## a-SiO2 with a surface OH coverage of 4.1 per nm², tricarbonyl(2,3-dimethylbutadiene)ruthenium adsorbed on a full inhibitor layer of butylphosphonic acid (bound by BuPO3H2 + OH* → PC4H10O3* + H2O; 3.4 per nm²), supercell area of 1.45 nm²
ωB97M-V//r²SCAN+rVV10 results
remark: not checked against measurements; one patch of a glass that a learned potential made; the slab has a lower form
molecular ΔE_ads (negative for binding): -0.83 eV